{"compound": "In₂AsSb", "space_group": "C222, No. 21", "system": "-1% uniaxial strain parallel to [100]", "method": "PBE", "a [angstrom]": 3.152, "lattice constant b [angstrom]": 8.078, "c [angstrom]": 8.094, "D_calc [g/cc]": 6.869, "average nearest-neighbour interatomic distance [angstrom]": 2.923, "shortest In–neighbor distance in the first coordination shell [angstrom]": 2.879}
{"compound": "Sn₃Ge₄Si₃", "space_group": "Cm, No. 8", "system": "+0.8% isotropic strain within the (100) plane", "method": "PBE", "volume per atom [Å3/atom]": 26.5}
{"compound": "IrNi2CuAl2", "space_group": "P-4m2", "method": "revPBE", "formation energy [eV/atom]": -0.10}
{"compound": "AlB₃P₄", "space_group": "P4̄3m, No. 215", "system": "+4.5% uniaxial strain parallel to [111]", "method": "GFN1-xTB (tight binding)", "volume per atom [Å3/atom]": 14.7}
{"compound": "tetragonal BiOI", "space_group": "P4/nmm", "method": "PBE+D3(BJ)", "formation energy [eV/atom]": -1.19}
{"compound": "InBSeF₄", "space_group": "F4̄3m, No. 216", "method": "PBE", "DOS near EF (about ±0.2 eV) [states/eV per atom]": 0.106}
{"compound": "TiWS₃Se", "space_group": "P3m1, No. 156", "method": "GFN1-xTB (tight binding)", "remark": "doubtful: it relaxed to a cell whose proportions differ from the given one's by over 8%", "volume per atom [Å3/atom]": 17.3}
{"compound": "LaTaO4", "space_group": "P2/c", "system": "+6.75% shear strain between [001] and [010]", "method": "PBE", "remark": "doubtful", "effective mass of electrons [mₑ]": 1.79}
{"compound": "PtReS₂Se₂", "space_group": "P3m1, No. 156", "method": "PBEsol", "remark": "doubtful: it includes the strain energy of another functional's geometry", "formation energy [eV/atom]": -0.07}
{"compound": "In₂AlAs₃", "space_group": "P3̄m1, No. 164", "method": "r²SCAN", "computed bandgap energy [eV]": 0.00}
{"compound": "strontium selenate", "space_group": "F4̄3m, No. 216", "system": "in the unit cell of BaSeO₄", "method": "revPBE+D3(BJ)", "computed Eg (direct) [eV]": 2.961}
{"compound": "In2GaP2Bi", "space_group": "P3m1", "system": "-1.5% biaxial strain in the (0001) plane, other dimensions held", "method": "r²SCAN", "average nearest-neighbour interatomic distance [angstrom]": 2.502, "shortest In–neighbor distance in the first coordination shell [angstrom]": 2.555, "longest In bond length in the first coordination shell [angstrom]": 2.889}
{"compound": "Co₂PtAl", "space_group": "Pmmm, No. 47", "system": "+1.6% isotropic strain within the (100) plane", "method": "PBE", "computed bandgap energy [eV]": 0.00}
{"compound": "Hf₂Ti₂CN₃", "space_group": "R3m, No. 160", "method": "PET-OMAD-S (machine-learned potential)", "volume per atom [Å3/atom]": 10.6}
{"compound": "3R-MoSe2", "space_group": "R3m", "method": "PET-MAD-S 1.6+D3(BJ) (machine-learned potential)", "lowest q = 0 optical phonon frequency ν_opt (minus sign if imaginary) [cm-1]": 159.9}
{"compound": "FePt2Ni4", "space_group": "R-3m", "system": "-1.6% biaxial strain in the (0001) plane", "method": "EAM (force field)", "energy difference ΔE with respect to the unstrained lattice [meV/atom]": 6.921, "mean in-plane stress (negative in compression) [GPa]": -5.958}
{"compound": "GaSbSe₃", "system": "ultrathin sheet", "method": "optB86b-vdW", "computed Eg (direct) [eV]": 1.082}
{"compound": "PbSnSTe", "space_group": "P4/mmm, No. 123", "method": "PET-OMat-S (machine-learned potential)", "bulk elastic modulus [GPa]": 44}
{"compound": "zinc-blende gallium antimonide", "space_group": "F4̄3m, No. 216", "system": "(111) biaxial strain, ε∥ = -4.5%, ε⊥ = 0", "method": "PBE+D4", "computed bandgap energy [eV]": 0.26, "measured": "unstrained GaSb (zincblende, F-43m): band gap = 0.75 eV (300 K, direct)"}
{"compound": "HfZrS₂Se₂", "space_group": "P3̄m1, No. 164", "system": "+2% isotropic strain within the (0001) plane", "method": "PET-OMAD-S+D3(BJ) (machine-learned potential)", "volume per atom [Å3/atom]": 22.0}
{"compound": "LaCeO₃", "space_group": "P3m1, No. 156", "system": "+2.4% isotropic strain within the (0001) plane", "method": "PBEsol", "strain perpendicular to the (0001) plane [%]": -3.063}
{"compound": "SiGe3O8", "space_group": "C2", "system": "-1.6% biaxial strain in the (010) plane", "method": "PET-MAD-S 1.6 (machine-learned potential)", "volume per atom [Å3/atom]": 14.2}
{"compound": "Ga₂AlN₂Sb", "space_group": "P3m1, No. 156", "method": "TPSS", "formation energy [eV/atom]": -0.42}
{"compound": "CuAu-I-type Ga₂AsSb", "method": "PET-OMat-S (machine-learned potential)", "remark": "without LO-TO splitting", "top zone-centre optical mode [cm-1]": 231}